Task: estimate the r2SCAN meta-GGA result for La2Rh2Zn3 in C2/m.
Answer: L* (CIELAB colour) 77, CIELAB a* (+ red, − green) 0.00, b* value 2 and C* 2

Task: estimate the r2SCAN meta-GGA result for YPt4Au8 in I4/mmm.
Answer: L* (CIELAB colour) 79, CIELAB a* (+ red, − green) 1, b* value 3 and C* 3

Task: estimate the r2SCAN meta-GGA result for Pd2AgAs in P4/mmm.
Answer: L* (CIELAB colour) 80, CIELAB a* (+ red, − green) 3, b* value 5 and C* 6

Task: estimate the r2SCAN meta-GGA result for IrPtZn2 in P4/mmm.
Answer: L* (CIELAB colour) 80, CIELAB a* (+ red, − green) 0.00, b* value 4 and C* 4